Calculated properties

compound & symmetry & system & functional & remark & result \\
\hline
diamond(111), with one H on each top C atom, after replacing 13.7 H per nm² by Cl & - & removal of one surface atom as CCl4(g), 0.88 nm² surface cell & r2SCAN+rVV10 & not checked against measurements; an upper bound; its electronic state is in doubt; this coverage is unstable against its neighbours, or a lower structure was missed & ΔE_rem (minimum over sites found, any ligands supplied by the surface) 1.10 eV \\
loss of a C atom from COH* to the Rh(100) surface, leaving OH* + C* & - & - & rev-vdW-DF2 & not checked against measurements & ΔEr (each adsorbed species calculated separately) -0.43 eV \\
Zr impurity at the hcp-Ru Σ13(31-40)[0001] STGB & - & area per solute atom of 0.83 nm² & GGA-PBEsol & only its sign in r2SCAN was checked against measurements & ΔW_sep per solute atom (Rice-Wang), solute at the most stable site of either fracture surface, negative for embrittlement -0.26 eV \\
amorphous mixed oxide of indium, gallium and zinc in the atomic proportions 5:1:6 & - & Zn atom (bonded to 5 O; to 4 O without the defect; 2.73 Å from the defect) at an O vacancy holding two H (charge +2; as one H on metal and a hydroxyl; the missing O was bonded to 1 In and 2 Zn; nearest metals Zn at 1.9 Å, Zn at 2.0 Å, In at 2.2 Å, Zn at 2.7 Å and Zn at 3.1 Å) & LAK on r2SCAN geometries & such values missed their lab check; a learned potential made the glass & ⁶⁷Zn quadrupole coupling constant (C_Q) 15.8 MHz \\
the gas-phase addition RuOF4 + HBr → Ru(OH)BrF4 & - & - & PBE0-D3(BJ)//ωB97X-D3(BJ) & not checked against measurements; spin-contaminated & H(products) − H(reactants) at 298 K -12.0 kJ/mol \\
C vacancy near the nitrided SiO2/4H-SiC interfaces on both polar faces & - & 5.8 Å into the 4H-SiC from interface 2, the C face, (000-1), of 4H-SiC against nitrided SiO2, at a site bonded to 4 Si & HSE06 & one site in one model; this method missed its lab check & isotropic 29Si hyperfine splitting constant of the atom bearing the most spin density, in the +1 charge state -169.1 MHz \\
rutile TiO2 & - & Tc_Ti defect, charge -1, spin 1, about D2h symmetry, nucleus: O with 2 Ti at 1.94 to 1.95 Å and 1 Tc at 2.00 Å, 2.0 Å from the atom with the most spin, mean of 2 alike & r2SCAN on HSE06 geometries & - & ¹⁷O NQCC -2.29 MHz; ∫(ρ↑ − ρ↓) dV over the atom's Voronoi cell 0.069 electrons \\
amorphous In-Ga-Zn oxide (In:Ga:Zn = 5:1:3) & - & O atom (neighbours Zn at 1.87 Å (which has 4 O), In at 2.08 Å (5 O), In at 2.12 Å (5 O); 2.62 Å from the defect) at an O vacancy holding one H (charge -1; as H on metal; the missing O was bonded to 3 In and 1 Zn; nearest metals In at 2.0 Å, In at 2.0 Å, Zn at 2.3 Å, In at 2.5 Å and In at 3.7 Å) & HSE06 ΔSCF on r2SCAN geometries & not checked against measurements; a learned potential made the glass; it may ionize in a larger cell; metals trap two of the electrons, and in HSE06 such forms are almost never as stable as charge +1; without the cell's charged background, about 0.2 eV higher per unit of positive charge & O 1s core-level shift (CLS) from the mean O binding energy in the pristine film -0.69 eV \\
interstitial H in amorphous In-Ga-Zn oxide (In:Ga:Zn = 3:1:1) & - & 168-atom sample no. 5 & HSE06 (relaxed in HSE06) + transition-state theory with r2SCAN prefactors & a learned potential made the glass; the activation energy is too high, to judge by measurements & base-10 logarithm of the diffusivity prefactor D0 in cm²/s in the +1 charge state, 100–400 °C -1.1 \\
heavily doped GaP (F-43m) with 3.12% substitution of P by Ge ([Ge] = 7.7×10²⁰ cm⁻³) & - & without spin-orbit coupling, periodic arrangement of neutral dopant atoms, undoped bulk r2SCAN cell dimensions & r²SCAN & not checked against measurements & band velocity at EF normalised to the undoped value after correction for band folding by the dopant array 0.99; spectral weight of the unfolded band at the Fermi surface 74 %; relative Ge weight in the band's Fermi-surface states 11 %; fraction of the band on the replaced host atom prior to doping, at the Fermi surface 2.3 % \\
ZnTe (F-43m) with Ga on 6.25% of the Zn sites (1.1×10²¹ cm⁻³) & - & periodic array of neutral dopants, at the undoped r2SCAN+rVV10 lattice, no spin-orbit coupling & HSE06 on r2SCAN geometries & not checked against measurements; its carriers are neither clearly free nor bound; the conduction band edge is ill-defined & change in energy on doping of the lowest component of the split majority-spin conduction band edge -0.842 eV; majority-spin spectral weight of the lowest CBM sublevel 36 %; energy shift upon doping of the second-lowest majority-spin level of the split conduction band minimum 0.194 eV; majority-spin spectral weight of the second-lowest level of the split bottom of the conduction band 60 % \\
gaseous RuF3(NH2) & - & name: amidotrifluororuthenium & binary-encounter-Bethe (BEB) theory on Hartree-Fock orbitals with an ωB97M-V threshold & not checked against measurements; its ionization threshold is unsure; a ground state's spin is unsure & electron-impact ionisation rate coefficient for Maxwellian electrons at kT = 2 eV 5.4e-17 m³/s; electron-impact ionisation rate coefficient for Maxwellian electrons at kT = 3 eV 6.3e-16 m³/s \\
InP(110) (clean surface) & - & etch step HF(g) → F (on 1 In) + H (on 1 P) (HF splitting its H-F bond, starting over In and P), 1.47 nm² surface cell & r2SCAN+rVV10 & charges from the smooth valence density & Bader effective charge of the reacting In atom at the reaction's saddle point 1.09 e; Bader effective charge of the reacting P atom at the reaction's saddle point -0.75 e; Bader effective charge of the reacting F atom at the reaction's saddle point -0.75 e; Bader effective charge of the reacting H atom at the reaction's saddle point 0.30 e \\
YAl3N4 & Cm & Nb_Al defect, ordered alloy, Wyckoff position 2a, coordinated by 4 N at an average distance of 1.95 Å & r²SCAN & the spin is unsure & number of unpaired spins in charge state +2 0.0; number of unpaired spins in charge state +1 1; number of unpaired spins in charge state 0 2; on-site magnetic moment of Nb in the +1 charge state, integrated over the PAW sphere 0.59 Bohr magnetons; on-site magnetic moment of Nb in the 0 charge state, integrated over the PAW sphere 1.14 Bohr magnetons \\
amorphous ternary oxide containing indium and zinc in a mole ratio of 1 to 2 & - & O atom (bonded to 1 In and 3 Zn; 3.22 Å from the defect) at an O vacancy holding one H (charge +1; as H on metal; the missing O was bonded to 3 In and 2 Zn; nearest metals Zn at 1.9 Å, In at 2.1 Å, In at 2.5 Å, In at 2.7 Å and Zn at 2.7 Å) & LAK on r2SCAN geometries & such values missed their lab check; a learned potential made the glass; the sign means little, as η is near 1 & electric quadrupole coupling constant C_Q of the O-17 nucleus -2.49 MHz \\
dissociation of Mo(NH3)Br3* into MoBr3* and NH3* on Mo/N-terminated β-Mo2N(001) & - & - & RPBE//rev-vdW-DF2 & the barrier may be far too high, as the path may not begin at the reactant's lowest pose; a reactant or product has no intact minimum; further bonds break past the saddle & activation energy from the adsorbed reactant 0.56 eV \\
H diffusion along the coincidence interface of Ir(111) with O-terminated α-quartz SiO2(0001) & - & matched at 13:4 surface cells, rotated by 13.9°, SiO2 strained by -0.4% and -0.4% & GGA-PBEsol & the same calculation in r2SCAN missed its lab check; an idealized interface & H_i migration barrier, [-101] direction 0.81 eV; H_i migration barrier, [1-21] direction 0.81 eV \\
SiH3CH3(ads) → CH3(ads) + SiH3(ads) on the Si-terminated (111) surface of NiSi2 at a CH2CHCH2 precoverage of 5.2 nm⁻² & - & surface cell area 1.15 nm² & harmonic transition-state theory on RPBE//rev-vdW-DF2 & the surface itself rearranges; the layer has a lower arrangement that the search missed; the barrier may be too high, as the path starts above the reactants' lowest state; the layer rearranges into a higher form than its reference, and a lower one may exist; the search may have missed a lower arrangement of the layer & log10 of the reverse rate constant in s⁻¹ at 300 °C, per site at unit coverages -14.9 \\
wurtzite GaN & - & Al_Ga–Fe_Ga pair, charge 0, spin 5/2, about C1 symmetry, nucleus: Ga with 4 N at 1.94 to 1.96 Å, 3.17 Å from the atom with the most spin & r2SCAN on HSE06 geometries & - & ⁶⁹Ga quadrupole coupling constant 4.14 MHz; ∫(ρ↑ − ρ↓) dV over the atom's Voronoi cell 0.009 electrons \\
Pd_i in amorphous Si3N4 & - & q = 0, ensemble mean over amorphous models, lowest-energy site in each & r²SCAN & a learned potential made the glass; the guest binds to a flaw of the glass in some cells & q_Bader(Pd) -0.15 e; total spin moment M_tot 0.0 Bohr magnetons \\
alpha-Al2O3 & R-3c & Ga_Al–V_Al pair, charge -1, spin 1, about C1 symmetry, nucleus: Al with 6 O at 1.89 to 1.94 Å, part of the defect, 3.74 Å from the atom with the most spin & HSE06 & the isotropic part lacks core polarization & isotropic hyperfine parameter a for ²⁷Al -0.33 MHz; ²⁷Al anisotropic hyperfine constant b (A∥ = a + 2b) 0.28 MHz \\
amorphous mixed oxide of indium, gallium and zinc in the atomic proportions 2:3:1 & - & Ga atom (bonded to 4 O; 3.25 Å from the defect) at an O vacancy with one H 3.0 Å away (charge -1; as H on metal; the missing O was bonded to 2 Ga and 1 Zn; the metals nearest to the vacant site are Zn at 1.8 Å, In at 2.0 Å, In at 2.5 Å, Ga at 3.3 Å and Ga at 3.5 Å) & LAK on r2SCAN geometries & such values missed their lab check; a learned potential made the glass; metals trap two of the electrons, and in HSE06 such forms are almost never as stable as charge +1; includes a lasting rearrangement of the glass & nuclear quadrupole coupling constant C_Q of ⁷¹Ga 19.9 MHz \\
reaction Co(Me-amd)2* → Co(CH3NC(CH3)NCH2)(Me-amd)* + H* on Co/Si-terminated CoSi(100) precovered with 2.6 Me-amd per nm² & - & 1.56 nm² cell, Me-amd: N,N'-dimethylacetamidinate & harmonic transition-state theory on r2SCAN+rVV10//rev-vdW-DF2 & the same calculation in rev-vdW-DF2 missed its lab check on clean surfaces' barriers; the surface itself rearranges; the energy of spin polarization is rev-vdW-DF2's; the layer rearranges into a higher form than its reference, and a lower one may exist; any barrier to entering the layer is left out; the slab's lower magnetic state isn't used; may be too fast, as any rise to the separated fragments isn't counted; may be bound too weakly, as this method favours another spin & log10 of the unblocked reaction probability per gas-surface encounter at 300 °C (no blocking by the layer) -7.4 \\
O vacancy with added H near the amorphous ZrO2/amorphous Al2O3 interface & - & 0.1 Å into the a-Al2O3 from interface 1 & TASK & one site in one model; the same calculation in HSE06 missed its lab check & ε(0/-1) − E_VBM, a-ZrO2 4.41 eV \\